First-principles data

Crystal	Symmetry	System	Theory	Result
triclinic ordered HgI$_{1.75}$Br$_{0.25}$	P$\bar{1}$	-	r2SCAN+rVV10	density 6.22 g/cc; ΔE vs. competing phases 10 meV per atom; cohesive energy 1.57 eV/atom
Fe2Ni5	C2/c	-	r2SCAN	density 8.79 g/cc; ΔE vs. competing phases 74 meV per atom; cohesive energy 4.71 eV/atom; total DOS at the Fermi energy 0.88 per eV per atom
monoclinic lithium zinc germanate (Li$_{2}$ZnGeO$_{4}$)	Pc	-	r2SCAN+rVV10	density 4.19 g/cc; ΔE vs. competing phases -14 meV per atom; cohesive energy 4.60 eV/atom
RhGe63	P-43m	-	r2SCAN	density 5.32 g/cc; ΔE vs. competing phases 26 meV per atom; cohesive energy 3.90 eV/atom; total DOS at the Fermi energy 0.12 per eV per atom
monoclinic BiScSe$_{3}$	P2$_{1}$/m	-	r2SCAN	density 5.75 g/cc; ΔE vs. competing phases 28 meV per atom; cohesive energy 3.95 eV/atom
monoclinic AgCuP$_{2}$S$_{2}$	P2$_{1}$/m	-	r2SCAN	density 4.34 g/cc; ΔE vs. competing phases 36 meV per atom; cohesive energy 3.45 eV/atom
orthorhombic O$_{10}$Sn$_{3}$Ti$_{2}$	Cmm2	-	r2SCAN	density 5.93 g/cc; ΔE vs. competing phases 32 meV per atom; cohesive energy 5.59 eV/atom
orthorhombic Ba$_{5}$Bi$_{3}$O	Pnma	-	r2SCAN	density 6.01 g/cc; ΔE vs. competing phases 48 meV per atom; cohesive energy 3.73 eV/atom; total DOS at the Fermi energy 0.82 per eV per atom
monoclinic Mn$_{4}$RhS$_{8}$	C2/m	-	r2SCAN	density 4.22 g/cc; ΔE vs. competing phases 44 meV per atom; cohesive energy 4.03 eV/atom
triclinic ordered In$_{0.5}$Al$_{0.5}$N	P1	without spin polarization	r2SCAN	density 5.51 g/cc; cohesive energy 4.69 eV/atom
Ba16Mn7VO32	C2/m	-	r2SCAN+U	density 6.31 g/cc; ΔE vs. competing phases 29 meV per atom
orthorhombic CePtZn	Pnma	-	r2SCAN	density 10.77 g/cc; ΔE vs. competing phases -47 meV per atom; cohesive energy 4.65 eV/atom; total DOS at the Fermi energy 1.42 per eV per atom